First-principles data

formula; space group; case; theory; remark; result
clean (10-10) surface of AlN; -; "surface Al atom (bonded to 4 N; level with the adsorbate-free surface's top heavy atom) beside reacted F2 (split into 2 × F (on Al)), coverage 1.08 per nm²"; r2SCAN on r2SCAN+rVV10 geometries; other products may be lower; "Bader atomic charge q(Al) in the electronic ground state 2.39 e; Bader charge on core-ionised Al, counting the hole's positive charge 2.65 e"
OH- and H-passivated Si(100)-2×1 (one of each per dimer, OH lining one side of the row and H the other); -; Al atom (bonded to 3 N, and to O of the surface) of intact adsorbed Al(NMe2)3, coverage 0.85 per nm²; r2SCAN on r2SCAN+rVV10 geometries; "the surface is metastable, as it has a lower form; at best metastable, as a reacted form is lower"; "Bader atomic charge q(Al) in the electronic ground state 2.43 e; Bader charge on core-ionised Al, counting the hole's positive charge 2.78 e; adsorbate's uptake of Bader electrons in response to core ionisation (overstates the charge transfer) 0.16"
amorphous InGaZnO4 with 6.9 OH groups/nm²; -; "Al atom (in AlCl; bonded to Cl, and to 3 O of the surface) of the adsorbed product of the step O-H* + O-AlMeCl* → (O)2AlCl* + CH4 (earlier: AlMe2Cl monomer binds at O-H and loses Me as CH4), coverage 0.86 per nm²"; r2SCAN on r2SCAN+rVV10 geometries; "one small patch, and a learned potential made the glass; the surface is metastable, as it has a lower form; the product may have lower forms"; "Bader atomic charge q(Al) in the electronic ground state 2.45 e; Bader charge on core-ionised Al, counting the hole's positive charge 2.83 e; adsorbate's uptake of Bader electrons in response to core ionisation (overstates the charge transfer) 0.44"
zinc-blende ZnSe; F-43m; aluminum–vacancy defect pair (Al_Zn–V_Zn), charge -1, atom: Al with 4 Se at 2.35 to 2.43 Å, part of the defect; r²SCAN; -; ground-state q_Bader(Al) 2.16 e
NiAl3; Pnma; cementite-type structure, axes c < a < b; r²SCAN; -; "q_Bader(Al), site coordinated by 3 Ni + 7 Al 1.46 e; q_Bader(Al), site coordinated by 3 Ni + 6 Al 1.33 e; QTAIM atomic charge of Ni surrounded by 9 Al -4.26 e"
α-Al2O3; R-3c; chlorine–magnesium defect pair (Cl_O–Mg_Al), charge 0; r²SCAN; -; "Bader atomic charge at a single Al site (distance to defect centre: 3.0 Å) 2.49 e; mean Bader charge per atom for 2 O atoms lying 3.3 Å from the defect center -1.67 e; Bader atomic charge at a single Al site (distance to defect centre: 3.4 Å) 2.51 e; Bader atomic charge at a single O site (distance to defect centre: 3.6 Å) -1.67 e; Bader atomic charge at a single O site (distance to defect centre: 3.8 Å) -1.67 e; Bader atomic charge at a single Al site (distance to defect centre: 4.4 Å) 2.51 e"
clean Al(111); -; "surface Al atom (bonded to H and 6 Al; 0.3 Å above the adsorbate-free surface's top heavy atom) beside the adsorbed product of the step H2 → H* + H* (H2 dissociates at a bond to H), coverage 0.91 per nm²"; r2SCAN on r2SCAN+rVV10 geometries; the product may have lower forms; "Bader atomic charge q(Al) in the electronic ground state 1.04 e; Bader charge on core-ionised Al, counting the hole's positive charge -0.22 e"
rhombohedral LaAlO3; -; copper replacing aluminum, charge -2, atom: Al with 6 O at 1.80 to 1.93 Å, 3.9 Å from the defect; r²SCAN; -; "ground-state q_Bader(Al) 2.52 e; Δq_Bader(Al) relative to the pristine bulk 0.00 e"
bixbyite In2O3; Ia-3; aluminum–zirconium defect pair (Al_In–Zr_In), charge +1, on the In site with 6 O at 2.18 Å and the In site with 6 O at 2.13 to 2.23 Å, atom: Al with 6 O at 1.96 to 2.03 Å, part of the defect; r²SCAN; -; ground-state q_Bader(Al) 2.52 e
Ni3Si; Pm-3m; aluminum hopping between interstitial positions; r²SCAN; -; "Bader charge of Al in the lowest-energy configuration 2.23 e; Al magnetic moment in the lowest-energy configuration 0 μ_B; ΔV_rel (ground state) 21.9 Å³; minimum Al-Ni distance in the ground state 2.30 angstrom; minimum Al-Si distance in the ground state 2.60 angstrom"
Os; P63/mmc; Al substituting for Os at the I2 intrinsic stacking fault on (0001); r²SCAN; -; "Q_Bader(Al), site nearest the fault plane 2.17 e; d_min(Al–X) at the site nearest the fault plane, X = any neighboring atom 2.737 angstrom; Bader charge on Al in the bulk-like region far from the fault 2.25 e; Al nearest-neighbour distance far from the fault plane 2.696 angstrom; V_rel (far from the fault) 0.3 Å³"
beta-Ga2O3; C2/m; Al on Ga's site next to Ti on Ga's site, charge +1, on the Ga site with 6 O at 1.94 to 2.07 Å, atom: Al with 6 O at 1.87 to 2.01 Å, part of the defect; r²SCAN; -; ground-state q_Bader(Al) 2.53 e